DFT results

| Compound | Space group | System | Method | Remark | r2SCAN E_act for surface dissociation of CO2 (gas-phase initial state) [eV] |
|---|---|---|---|---|---|
| ZnAl2 | P-3m1 | (0001) surface | r2SCAN meta-GGA | on the Al side of (0001), nearest to Al | 0.402 |